Calculated properties

monoclinic ZrO2, carbon-magnesium pair (C_O–Mg_Zr), most stable configuration of each charge state
functional: HSE06
remark: its two charges lie on unlike sites or axes; not checked against measurements
transition level ε(+4/+2) measured from the VBM: 2.64 eV
pressure coefficient of the (+4/+2) charge transition level with respect to the valence band edge: -35 meV/GPa
shift per unit pressure of the (+4/+2) trap depth measured from the conduction band edge, EC − ET: 31 meV/GPa

normal spinel MgAl2O4, ruthenium in an interstitial position
functional: HSE06
remark: a lower state may be missing; the guest may have taken a host atom's site; less sure for a partly filled d or f shell; a charge may not be stable; an unsure finite-size correction; the carriers may be the host's own; the host's gap may be too narrow; this method missed its lab check
transition level ε(+5/+4) measured from the VBM: 0.16 eV
transition level ε(+5/+4) measured down from the CBM: 7.02 eV

alpha-Ga2O3 [R-3c], oxygen-site phosphorus
functional: HSE06
remark: the host's gap may be too narrow; not checked against measurements
transition level ε(+5/+3) measured from the VBM: 2.62 eV
transition level ε(+5/+3) measured down from the CBM: 2.01 eV

luzonite Ga0.75Al0.25As [P-43m], arsenic-site bromine, chemically ordered alloy
functional: DD-RSH-CAM
transition level ε(+2/0) measured from the VBM: 1.48 eV
transition level ε(+2/0) measured down from the CBM: 0.41 eV

α-Al2O3 [R-3c], interstitial Fe, net spin 1 μB at charge -1 and 2 μB at charge -2
functional: HSE06
remark: one charge is never the lowest (negative U); the spin is unsure
transition level ε(-1/-2) measured from the VBM: 7.14 eV
transition level ε(-1/-2) measured down from the CBM: 0.98 eV

monoclinic HfO2 [P21/c], C on O's site next to a vacancy of O, on the O site with 3 Hf neighbours at a mean 2.08 Å and the O site with 3 Hf neighbours at a mean 2.08 Å, net spin 1 μB at charge +3 and 0 μB at charge +2, in a metastable form at charge +2
functional: HISS
remark: it has rearranged away from the named sites; one charge is never the lowest (negative U); this method missed its lab check
transition level ε(+3/+2) measured from the VBM: 3.58 eV
transition level ε(+3/+2) measured down from the CBM: 3.00 eV

cubic GaP, gallium-site gold, most stable configuration of each charge state
functional: HSE06
remark: not checked against measurements
transition level ε(-1/-2) measured from the VBM: 1.00 eV
pressure coefficient of the (-1/-2) charge transition level with respect to the valence band edge: 7 meV/GPa
shift per unit pressure of the (-1/-2) trap depth measured from the conduction band edge, EC − ET: -27 meV/GPa

Ga3AlP4 [P-43m], Au on Ga's site, an ordered alloy
functional: G₀W₀@r2SCAN + r2SCAN relaxation energies
remark: spin-orbit coupling matters here, and is left out; less sure for a partly filled d or f shell; not converged with the cell's size; not checked against measurements
transition level ε(-1/-2) measured from the VBM: 1.32 eV